Computed values

Task: estimate the r²SCAN+U, with HSE06's ε∞ result for LuMoO4 (No. 15).
Answer: static ε_r 19.5

Task: estimate the r²SCANh result for Li4TeO5 (No. 2).
Answer: static ε_r 16.6

Q: What does r²SCANh give for Ba2ZnO3 (No. 15)?
A: The static ε_r is 18.2.

Q: What does PBE0 give for alpha-CsCl (Pm-3m)?
A: The static ε_r is 9.0.
In the lab, it shows a static permittivity of 7.2 (table mostly at 300 K).

Q: What does r²SCANh give for tetragonal PbTeO3?
A: The static ε_r is 23.4.

Q: What does r²SCAN+U, with HSE06's ε∞ give for MoO(PO4) (No. 9)?
A: The static ε_r is 8.6.

Task: estimate the hybrid DFT (HSE06) result for NaNb3O8 (P21/c).
Answer: static ε_r 28.4

Task: estimate the r²SCAN+U, with HSE06's ε∞ result for CdNiP2O7 (C2).
Answer: static ε_r 9.3

Task: estimate the hybrid DFT (HSE06) result for La2ZrO5 (No. 62).
Answer: static ε_r 15.4

Q: What does r²SCANh give for zinc-blende InP (F-43m)?
A: The static ε_r is 12.0.
Measurements on InP (F-43m) find a static permittivity of 12.4 (cubic).

Q: What does DFT (r2SCAN) give for DyNbO4 (No. 88)?
A: The static ε_r is 18.6.
In the lab, DyNbO4 (C2/c) shows a static permittivity of 17.8 (ceramic, microwave frequency (GHz)).

Task: estimate the HSE06+D3 result for gamma-GaSe.
Answer: static ε_r 9.0
In the lab, GaSe (ε, P-6m2) shows a static permittivity of 9.54 (in the basal plane, infrared reflectivity).